Calculated properties

compound; symmetry; case; functional; result
(11-20) AlBN₂ surface; R3m, no. 160; 4.3 Å thin film; sX-LDA; electron affinity 3.60 eV
CdVO₃; Pnma, no. 62; neutral vacancy on the O sublattice (1-fold site), 40 atoms per supercell; PBEsol; "net spin moment of the cell 8 μB; largest spin moment on one atom 0.759 μB"
(100) InGa₂Al₃P₆ surface; C2, no. 5; 5.9 Å thin film; r2SCAN; electron affinity 4.98 eV
CuAgZnBr₄; P222, no. 16; -; PBEsol; formation energy -0.63 eV per atom